DFT results

reaction Mo((CH3)3CN)2(N(CH3)2)2* → Mo((CH3)3CN)(N(CH3)2)2* + (CH3)3CN* on Mo(111) / rev-vdW-DF2 / stretched Mo-N bond length in the TS geometry (bond breaking): 2.60 Å / TS imaginary mode frequency with a frozen slab (absolute value): 52 1/cm / net Bader charge of the adsorbate at the transition state: -2.10 e / E_ZPE(TS) − E_ZPE(IS): 0.03 eV
reaction Mo((CH3)3CN)2N* → Mo((CH3)3CN)N* + (CH3)3CN* on Mo/N-terminated β-Mo2N(001) / rev-vdW-DF2 (remark: the saddle has no imaginary mode on a rigid slab; the program warned about an electronic state) / stretched Mo-N bond length in the TS geometry (bond breaking): 2.76 Å / net Bader charge of the adsorbate at the transition state: -1.70 e / E_ZPE(TS) − E_ZPE(IS): -0.04 eV
reaction Mo((CH3)3CN)(N(CH3)2)2* → Mo(N(CH3)2)2* + (CH3)3CN* on Si-terminated Mo3Si(110) / rev-vdW-DF2 / stretched Mo-N bond length in the TS geometry (bond breaking): 2.50 Å / TS imaginary mode frequency with a frozen slab (absolute value): 125 1/cm / net Bader charge of the adsorbate at the transition state: -1.94 e / E_ZPE(TS) − E_ZPE(IS): -0.06 eV